Calculated properties

Crystal; Space group; Functional; Remark; Result
LaAsSe3; Pna21; r²SCAN; -; formation energy -1.22 eV per atom
HgCdSeS; Cc; r2SCAN+rVV10; -; "density 6.53 g/cm³; energy above competing phases 41 meV/atom; cohesive energy 2.44 eV/atom"
TiSn₂O₆; P4₂/mnm; r²SCAN; -; bulk modulus 217 GPa
NdFeRu; Imma; r²SCAN; "4f moments left out; the magnetic order is undecided"; "largest atomic moment 2.90 μB; magnetisation 0.61 T; size of the spin polarisation at Fermi level 29 %; lead of parallel spins over the best other order 3 meV per magnetic atom"
vanadium digermanide; P6₂22; r²SCAN; -; net magnetic moment 0.14 μB per atom
MnGe₂Se₄; R3̄m; r2SCAN+rVV10; -; formation energy -0.43 eV per atom
CaTh4Pd15; P4/mmm; r²SCAN; -; "density 11.73 g/cm³; energy above competing phases 2 meV/atom; cohesive energy 5.27 eV/atom; states at Fermi level 0.14 per eV per atom"
Cu₂CoSiO₅; C2/m; r2SCAN+DMFT at 600 K; -; magnetic ions' share of the states at the poorer edge of the gap by DMFT, taken as 0 if there is no gap or a wide band sets it 55 %
Cs₃Li₂Cl₅; Imm2; HSE06; -; calculated band gap 6.73 eV
KCu₂TaSe₄; Ama2; HSE06 with spin-orbit coupling; -; "excess of the least direct gap over the band gap by HSE06 with spin-orbit coupling 0.01 eV; narrowing of HSE06's band gap by spin-orbit coupling 0.02 eV"
MnNiSi₂; P2₁/m; r²SCAN; -; "largest atomic moment 2.39 μB; magnetisation 0.00 T; size of the spin polarisation at Fermi level 0.00 %; lead of parallel spins over the best other order -65 meV per magnetic atom"
La₃Pt₃Bi₄; I4̄3d; r2SCAN+rVV10; -; "density 11.56 g/cm³; energy above competing phases 10 meV/atom; cohesive energy 5.12 eV/atom; states at Fermi level 0.769 per eV per atom"
gamma-Nb₄N₃; -; r²SCAN; -; volume 11.9 Å³ per atom
KLi₂(OH)₃; Cmcm; HSE06; -; calculated band gap 6.09 eV
Mg2Fe2O5; Cmcm; r²SCAN; -; net magnetic moment 0.00 μB per atom
Ag₂CdSiTe₄; I4̄2m; HSE06; -; calculated least direct gap 1.11 eV
VFe3Si2; C2/m; r²SCAN; -; "density 7.05 g/cm³; energy above competing phases 11 meV/atom; cohesive energy 5.00 eV/atom; states at Fermi level 0.12 per eV per atom"
Bi6TaO12; R-3; r²SCAN; -; volume 15.3 Å³ per atom
Sr₂Ca₂As₂O; I4/mmm; r²SCAN; -; "shear modulus 43 GPa; Young's modulus 103 GPa"
Sr₂Mg₂P₃; C2/m; HSE06; -; calculated band gap 1.10 eV
CrB-type ThPt; -; the RPA on the volume (on r2SCAN's orbitals); -; volume by the RPA 24.48 Å³ per atom
Y2SiS; I41/amd; r2SCAN+rVV10; -; "density 4.29 g/cm³; energy above competing phases 22 meV/atom; cohesive energy 5.79 eV/atom; states at Fermi level 0.16 per eV per atom"
Y₄Zr₃O₁₂; P1̄; evGW0 from r2SCAN; -; least direct gap by evGW0 6.74 eV
(010) Sc₃Co₂Ge₃ surface; Cmcm; r²SCAN; -; work function 3.41 eV